Simulation summary

sodium antimonite (C2/c) / DFT-PBEsol / mean electron mass 0.40 electron masses
SrAc2S2H4 (I4/mmm) / DFT-PBEsol / elastic Debye temperature 320.3 K
Lu₂TeS (R3̄m) / SevenNet-l3i5 (machine-learned potential) / bulk modulus 77 GPa
magnesium gallium selenide (P4̄2m) / MS2 / mean electron mass 0.18 electron masses
W₃Zr₃Ge₂Si (P6̄2m) / MACE-MPA-0 (machine-learned potential) / bulk modulus 183 GPa
Rh₃Pt (Pmm2), same cell size and shape as PtAu₃ / DFT-r2SCAN (remark: doubtful) / electron-phonon coupling constant λ 2.320 / electrons' mean free path at 300 K 0.718 nm
AuNi2Zn (I-4m2) / RPA@r2SCAN / energy of formation -0.1 eV per atom
MgPtPdAl (F-43m) / DFT-PBEsol / bulk modulus 153 GPa
HgZn₄SeTe₄ (I4̄) / DFT-r2SCAN / calculated smallest direct gap 1.240 eV
GaIn₄PAs₄ (R3m), +3% equibiaxial strain in (0001) / PET-OMat-S (machine-learned potential) / volume 29 Å³ per atom
Pb3Si4 (R-3m), on the lattice of Sn3Si4 / optPBE-vdW / density of states within about 0.4 eV of the Fermi level 0.128 states/eV per atom
HgAg2SiTe4 (I-42m) / PET-OMat-S+D3(BJ) (machine-learned potential) / volume 31 Å³ per atom
TiSn₂S₃Se₃ (P3m1) / r2SCAN+D3(BJ) (remark: without LO-TO splitting) / top optical phonon 345 cm⁻¹
Cu2ZrSeS2 (Cm) / DFT-r2SCAN (remark: doubtful) / hole mass (harmonic mean over directions) 0.756 m_e
LuK₃Br₆ (C2/m) / DFT-r2SCAN / density 3.489 g/cm³ / mean distance to the nearest neighbour 2.901 Å / lattice constant a 13.54 Å / lattice constant b 8.025 Å / lattice constant c 8.071 Å / β of the conventional cell 123.1 °
GaFe₃Si₂ (P6/mmm) / DFT (LDA) (remark: doubtful: it includes the strain energy of another functional's geometry) / energy of formation -0.4 eV per atom